r2SCAN gives Si2BP [I-42d] a net magnetic moment μ of 0.00 μB/atom.

Boltzmann equation in r²SCAN gives trigonal Pr2O2Se [P-3m1] a wave-like tunneling fraction of the lattice thermal conductivity at 300 K from the Boltzmann transport equation with r2SCAN of 0.76 %, a r2SCAN Boltzmann-transport lattice thermal conductivity anisotropy (highest/lowest direction) at 300 K of 1.46, a smallest principal value of the lattice thermal conductivity tensor at 300 K calculated with the r²SCAN functional of 10.17 W/mK, an average phonon linewidth-to-frequency ratio at 300 K from the Boltzmann transport equation with r2SCAN of 1.30 % and an orientation-averaged phonon thermal conductivity at 300 K from r²SCAN Boltzmann transport calculations of 13.26 W/mK.